- Al6Ga2N7P [P3m1], Hg substitutional on Al (HgAl) (site 6 of 6), 1 out of 18: r²SCAN lattice constant a 3.209 Å, unit-cell parameter c 20.99 Å, average bond length at the dopant site (4 nearest neighbors) 2.269 Å, volumetric strain based on volume per atom 1.293 %
- MgMnCu2S4 [I-42m], (100) surface, 13.3 Å film: PBEsol surface energy σ 0.82 J/m^2
- NiTe [R3m], sheet, 2 layers: r2SCAN+rVV10+SOC E_vac − E_F 4.74 eV
- PtWNb6 [I4/mmm], (1 0 0) slab, 11.4-Å-thick slab: r²SCAN surface energy σ 2.42 J/m^2